First-principles data

Compound & Symmetry & Functional & Solar absorptivity of a planar surface [%] & Localised surface plasmon Q factor (−ε$_{1}$/ε$_{2}$) for 633 nm light & Spectral reflectance at 633 nm [%] & Luminous transmittance in daylight (10 nm film) [%] \\
\hline
tetragonal ThPoTe$_{3}$ & P4/nmm & r²SCAN & 45 & 0.18 & 54 & 46 \\